DFT results

[scalar-relativistic MP2] isolated Ti⁰–Y⁰ atom pair, head-on impact, CM-frame energies, lowest electronic state obtained (remark: not checked against measurements): distance of closest approach (at 100 eV) = 1.044 Å, distance of closest approach (at 300 eV) = 0.809 Å, distance of closest approach (at 1000 eV) = 0.570 Å, distance of closest approach (at 3000 eV) = 0.3914 Å
[B2GP-PLYP-D3(BJ)//ωB97X-D3(BJ)] gaseous TiHCl2⁻, triplet, anion of: dichlorohydridotitanium (remark: the singlet is spin-contaminated, so the true gap is probably about twice this): electronic energy of the singlet relative to the triplet = 0.31 eV
[r²SCAN+rVV10] polar orthorhombic (Pca21) Hf0.5Zr0.5O2 with Ti on 6.25% of the cation sites, (001) film, -2% biaxial strain, Hf15Zr15Ti2O64 SQS cell, homogeneous polarization switching via Pbcm with O crossing the cation planes (remark: not checked against measurements): switching barrier = 117.0 meV per formula unit, energy of the reversed state relative to the start, with the dopants left in place = 0.5 meV per formula unit, spontaneous polarization (half the charge switched along c) = 65.4 μC/cm²
[LAK ΔSCF on r²SCAN geometries] a-In–Ga–Zn–O with cation ratio In:Ga:Zn = 2:1:3, O atom (neighbours Zn at 2.02 Å (which has 4 O), Zn at 2.04 Å (4 O), In at 2.12 Å (5 O), Zn at 2.21 Å (5 O); 2.69 Å from the defect) at an O vacancy (charge +2; the missing O was bonded to 2 In and 1 Zn; nearest metals Zn at 2.1 Å, In at 2.2 Å, In at 2.3 Å, In at 3.3 Å and Zn at 3.5 Å) (remark: not checked against measurements; a learned potential made the glass; without the cell's charged background, about 0.2 eV higher per unit of positive charge): core-level O 1s binding-energy shift (relative to its element's mean in the defect-free film) = 0.03 eV
[HSE] MgCu4Sn (F-43m), cell and coordinates from the r²SCAN meta-GGA: product ρλ of resistivity and mean free path (constant mean free path) = 24.0 ×10⁻¹⁶ Ω m²
[ωB97M-V/SMD//B3LYP-D4] reaction in water of the OH⁻ anion with the silicon nitride model compound Si(NH2)2(OH)-NHSiH3 to break the Si–N bond, 1 further explicit water, etchant at 1 mol/L, associative path (remark: this method missed its lab check; the change with temperature is unreliable; with so few waters the separated reactants lie too high, so the etchant seems too reactive; ωB97M-V's Si-N barriers are far below those from measured etch rates): Gibbs energy barrier at 80 °C (largest rise from the reactants or any minimum reached first) = 52.0 kJ/mol, log10 of the Eyring rate per bond in s⁻¹ (80 °C, 1 mol/L of etchant) = 5.2
[r²SCAN] polar orthorhombic (Pca21) HfO2 with Gd on 12.5% of the cation sites and compensating vacancies on 3.12% of the O sites, (001) film at -2% biaxial strain, one quasi-random Hf28Gd4O62 cell (remark: not checked against measurements): lattice constant a = 5.168 Å, lattice constant b = 4.976 Å, lattice constant c = 5.202 Å
[HSE06-D3(BJ)//r²SCAN+rVV10] clean surface of amorphous InGaZnO4, etch step (*F)2(*O)2(*OH)Zn → the surface without it + ZnF2(g) (ZnF2 leaving; once the site has reacted with 2 HF), A = 1.16 nm² per surface cell (remark: not checked against measurements; one patch of a glass that a learned potential made; other bonds change too): reaction energy (to the separated products) = 2.82 eV
[HSE06 ΔSCF on r²SCAN+rVV10 geometries] amorphous SiO2 surface with OH at an areal density of 4.1 nm⁻², surface O atom (bonded to Si, and to Ga of the adsorbate; 0.6 Å below the adsorbate-free surface's top heavy atom; one of 2 alike) beside the adsorbed product of the step O-H* + (O)2GaEt* → (O)3Ga* + C2H6 (earlier: GaEt3 binds at O-H and loses Et as C2H6, then the grafted group loses Et as C2H6 to another O-H), at a coverage of 0.69/nm² (remark: its lab check passed, but had no case like this; one small patch, and a learned potential made the glass; the surface is metastable, as it has a lower form; the product may have lower forms): core-level O 1s binding energy (from the vacuum level of the adsorbate-free surface, calibrated to one measured line) = 537.92 eV, core-level O 1s binding-energy shift (relative to the substrate's own line) = -0.25 eV
[DD-PBE0 on HSE06 geometries] HfSiO4 (I4_1/amd), B_Si defect, charge +1, spin 1, about C2v symmetry, nucleus: O with 1 Si at 1.63 Å and 2 Hf at 2.07 to 2.39 Å, 2.82 Å from the atom with the most spin, mean of 2 alike (remark: a lower, rearranged state exists; the sign means little, as η is near 1): quadrupole coupling eQVzz/h of ¹⁷O = 2.80 MHz
[PBEsol on r²SCAN geometries] SiC (F-43m), substitutional O on the C sublattice at an anti-phase boundary on (110), with an in-plane translation away from the ideal structure, q = 0 (remark: not checked against measurements): segregation energy (on the site nearest the fault plane, negative if bound) = -1.123 eV
[rev-vdW-DF2] breakdown of CH3N(C)CH already adsorbed on nickel (111) into CH3NC* and CH* (remark: not checked against measurements): reaction energy (each species adsorbed separately) = -0.79 eV
[scalar-relativistic MP2] isolated Ti⁰–Zr⁰ atom pair, lowest-energy electronic solution found, vs. two non-interacting atoms (remark: not checked against measurements): interaction energy (0.8 Å apart) = 306.5 eV, interaction energy (0.9 Å apart) = 183.7 eV, interaction energy (1 Å apart) = 114.0 eV, interaction energy (1.1 Å apart) = 69.97 eV, interaction energy (1.2 Å apart) = 41.95 eV
[GGA-PBEsol] Si segregated to the Σ7 (21-30)[0001] symmetric tilt GB in hexagonal close-packed Ru, solute concentration per unit boundary area: 1.64 nm⁻² (remark: the same calculation in r2SCAN missed its lab check): segregation energy from its most stable site in bulk Ru (negative if bound) (most stable site) = -1.42 eV
[r²SCAN] a-In–Ga–Zn–O with cation ratio In:Ga:Zn = 5:1:6, O atom (bonded to 1 In and 3 Zn; 2.90 Å from the defect) at an O vacancy holding one H (charge -1; as H on metal; the missing O was bonded to 1 In and 3 Zn; nearest metals Zn at 1.6 Å, Zn at 1.8 Å, In at 2.0 Å, Zn at 2.2 Å and Zn at 3.1 Å) (remark: not checked against measurements; a learned potential made the glass; it may ionize in a larger cell; metals trap two of the electrons, and in HSE06 such forms are almost never as stable as charge +1; without the cell's charged background, about 0.2 eV higher per unit of positive charge; with the core hole its sign may differ): initial-state O 1s binding-energy shift (relative to its element's mean in the defect-free film) = -0.48 eV, initial-state O 1s binding-energy shift (relative to the same atom without the defect) = 0.19 eV
[HSE] Hf-doped wurtzite Al0.75Sc0.25N with Hf on 18.8% of cation sites and charge-compensating vacancies on 6.25% of cation sites, no applied stress, one SQS realization with cell contents Al24Sc12Hf9N48, uniformly poled (one domain) (remark: the same calculation in r2SCAN+rVV10 missed its lab check): piezoelectric constant d33 = 63.7 pm/V, piezoelectric constant d31 = -20.9 pm/V, piezoelectric constant d15 = -0.1 pm/V, piezoelectric constant d33,f of a clamped film (along c) = 27.58 pm/V
[RPBE//rev-vdW-DF2] the reaction CH3CH(OH)CH2NCH2* → CH3CH(O)CH2NCH2* + H* on Ni-terminated δ-Ni2Si(100) (axes b < a < c) (remark: not checked against measurements): reaction energy (each species adsorbed separately) = -0.26 eV
[RPBE//r²SCAN+rVV10] AlOF in the amorphous phase, reaction AlCl* + F* + SiCl4(g) → AlCl2* + SiFCl3(g) at a top Al atom (originally bonded to 4 F and 2 O), reconstructed surface, 1.39 nm² cell (remark: not checked against measurements; a state may be metastable; one site of one small amorphous model): reaction energy of the ligand's uptake = 0.13 eV
[rev-vdW-DF2] reaction Al(C2H5)(dmap)* → Al(dmap)* + C2H5* on Al/Ni-terminated NiAl(110), dmap: 1-dimethylamino-2-propoxide (remark: this method missed its lab check): activation barrier from the adsorbed reactant = 1.02 eV
[HSE] β-Si3N4, Fe_Si defect, total magnetic moment 4 μB for q = 0 and 5 μB for q = -1 (remark: the spin is unsure; may be a broken-symmetry spin state; from an extrapolated curve; such values missed their lab check): relaxation energy (charge 0, from the geometry of charge -1) = 0.62 eV, Huang Rhys factor (charge 0, from the geometry of charge -1) = 8.2
[binary-encounter-Bethe (BEB) theory on Hartree-Fock orbitals with an ωB97M-V threshold] gaseous MoS, name: molybdenum monosulfide (remark: not checked against measurements; its ionization threshold is unsure; Hartree-Fock's electronic state may differ from DFT's): electron-impact ionization rate coefficient (Maxwellian electrons, kT = 2 eV) = 9.1e-16 m³/s, electron-impact ionization rate coefficient (Maxwellian electrons, kT = 3 eV) = 5.1e-15 m³/s, electron-impact ionization rate coefficient (Maxwellian electrons, kT = 5 eV) = 2.4e-14 m³/s, electron-impact ionization rate coefficient (Maxwellian electrons, kT = 10 eV) = 9.3e-14 m³/s
[BEEF-vdW + harmonic transition-state theory on rescaled rev-vdW-DF2 geometries and vibrations] hydrogen in-diffusion at Al(111), 2.0 H atoms per nm², from the lowest-energy site up to 2.15 Å below the surface to the lowest-energy site 2.15–4.3 Å below it, without tunneling: log10 of the rate constant in s⁻¹ (200 °C) = 10.1, log10 of the rate constant in s⁻¹ (300 °C) = 10.6, log10 of the rate constant in s⁻¹ (400 °C) = 11.0
[PBE0-D3(BJ) on r²SCAN+rVV10 geometries] SiOCN (amorphous, 11 at% H, model formula Si40O40N18C10H14), reaction Si-C + HF → Si-F + H-C of one molecule with one Si-C bond, site selected for a low-lying product state, Si–C distance 1.98 Å, first shell of 3 O and 1 C for the attacked Si, 2 H and 2 Si for the leaving C, Si–C–neighbor angles 101°, 102°, 140° (remark: barely checked against measurements; the glass is a bond-switching model; probably about 0.2 eV too low, to judge by coupled cluster on molecules): transition-state energy (relative to the free gas and the empty glass) = 0.92 eV, activation barrier (from the molecule's lowest state beside the bond) = 1.41 eV
[HSE06 on r²SCAN geometries] a-In–Ga–Zn–O with cation ratio In:Ga:Zn = 1:1:2, O atom (bonded to 2 In and 1 Zn; 3.69 Å from the defect) at an O vacancy holding one H (charge -1; as H on metal; the missing O was bonded to 1 Ga and 2 Zn; nearest metals Zn at 1.6 Å, Zn at 1.9 Å, Ga at 2.0 Å, Zn at 2.9 Å and Ga at 3.3 Å) (remark: such values missed their lab check; a learned potential made the glass; it may ionize in a larger cell; metals trap two of the electrons, and in HSE06 such forms are almost never as stable as charge +1): quadrupole coupling C_Q of ¹⁷O = 5.06 MHz